Calculations on Sr6In2N (Fm-3m) with DFT (r2SCAN) yield a net magnetic moment of 0.27 μB per atom.

Calculations on Sr4Cu2O7 (P21/c) with r2SCAN+U yield a net magnetic moment of 0.00 μB per atom.

Calculations on Cs1 I3 Mg1 (P63/mmc, #194) with r2SCAN+rVV10 yield a net magnetic moment of 0.00 μB per atom.

Calculations on Mg1 Se3 Zn2 (Imm2, #44) with DFT (r2SCAN) yield a net magnetic moment of 0.00 μB per atom.

With DFT (r2SCAN), we obtain for Cu2 Ge1 Mg1 Te4 (I-42m, #121) a net magnetic moment of 0.00 μB per atom.

With hybrid DFT (HSE06), we obtain for Al2 Ga4 O9 (C2/m, #12) a net magnetic moment of 0.00 μB per atom.

With DFT (r2SCAN), we obtain for thortveitite-type Cd2As2O7 a net magnetic moment of 0.00 μB per atom.

With DFT (r2SCAN), we obtain for Zr3CdO (Cmcm) a net magnetic moment of 0.00 μB per atom.

Calculations on O7 Ti2 Tl2 (C2/m, #12) with DFT (r2SCAN) yield a net magnetic moment of 0.00 μB per atom.

Calculations on Mg3 Ni2 Tb2 (Cmmm, #65) with DFT (r2SCAN) (remark: 4f moments left out) yield a net magnetic moment of 0.00 μB per atom.

Calculations on Y2FeGaO6 (P21/c) with r2SCAN+U yield a net magnetic moment of 0.00 μB per atom.

Calculations on TmOF (P21/c) with DFT (r2SCAN) (remark: 4f moments left out) yield a net magnetic moment of 0.00 μB per atom.